First-principles data

| crystal | space group | system | functional | remark | average DOS within approximately ±0.2 eV of the Fermi level [states/eV per atom] |
|---|---|---|---|---|---|
| Al2CoRu(110) | P4/mmm, No. 123 | 4.1-Å-thick slab | GGA-PBEsol | - | 1.530 |
| Pt2GeSi(100) | Pmma, No. 51 | 7.5-Å-thick slab | GGA-PBE | - | 0.286 |
| NiCoSi2 | Pmc21, No. 26 | - | r2SCAN meta-GGA | - | 0.303 |
| Mo2Ta2CN(100) | I-4m2, No. 119 | 4.3-Å-thick slab | GGA-PBE | - | 0.717 |
| Al2CuAg2 | - | (001) thin film, approximately 9 Å in thickness, {110}-oriented in the parent tetragonal frame, gold in place of the outermost silver | optB88-vdW | - | 0.312 |
| Nb(001) | - | 9.8-Å-thick slab | GGA-PBEsol | - | 1.027 |
| Ni3Pt2(100) | C2/m, No. 12 | 3.7-Å-thick slab | GGA-PBE | doubtful | 1.770 |
| dhcp Pd(10-10) | P63/mmc, No. 194 | 4.7-Å-thick slab | rSCAN | - | 1.625 |